Formula & Symmetry & System & Theory & Remark & Result \\
\hline
Y$_2$ScInN$_4$ & P4mm & $\mathrm{C_{N}}$ (next to 4 In, 1 Sc and 1 Y), on 1 of 16 sublattice sites & HSE03 & - & calculated widest gap near the Fermi level 0.887 eV; calculated gap between filled and empty levels 0.000 eV \\
Si3Ge3N8 & R3 & neutral N vacancy (next to 3 Ge), 28-atom cell & HSE & doubtful & calculated widest gap near the Fermi level 1.851 eV \\
beta-germanium nitride & P6$_3$/m & $\mathrm{H_{i}}$[0], simulation box of 28 atoms & DFT-LDA & - & calculated widest gap near the Fermi level 2.019 eV; calculated gap between filled and empty levels 0.000 eV \\
Zn$_3$GeO$_4$ & R3m & $\mathrm{V_{Zn}}$[0] (3-fold site), simulation box of 32 atoms & HSE06@PBE & - & calculated widest gap near the Fermi level 1.890 eV; calculated gap between filled and empty levels 1.890 eV \\
SiP & - & sheet & DFT-LDA & - & calculated widest gap near the Fermi level 1.779 eV; calculated gap between filled and empty levels 1.779 eV \\
Na$_2$LiGaAs$_2$ & Cmce & $\mathrm{Sn_{As}}$ (site 1 of 2), on 1 of 8 sublattice sites & HSE & doubtful: a missing or small moment may come from starting with too little spin, or none & calculated widest gap near the Fermi level 0.818 eV; calculated gap between filled and empty levels 0.000 eV; net spin moment of the cell 0.000 μB; largest spin moment on one atom 0.000 μB \\
In2MoO6 & P-31m & neutral O vacancy, 27-atom cell & HSE06@PBE & - & calculated widest gap near the Fermi level 2.335 eV; calculated gap between filled and empty levels 2.335 eV \\
ordered Ge$_{0.3125}$Si$_{0.6875}$ & Pm & - & MS2 & - & calculated widest gap near the Fermi level 0.659 eV; calculated gap between filled and empty levels 0.659 eV \\